First-principles data

compound & system & functional & remark & lower bound on the magnitude of the TS imaginary frequency [cm-1] \\
\hline
hydroxylated α-cristobalite SiO$_2$(101) (4.9 OH/nm², single silanols) & etch step (*CH2)2(*O)SiF + HF(g) + H2O(g) → (*CH2)2SiF2 + *OH + H2O(g) (HF breaking the Si-O back bond, with H2O as the proton's relay; CH2 in place of two of the site's O neighbours), 1.63 nm² surface cell & r²SCAN+rVV10 & the saddle covers only a later part of the step & 686 \\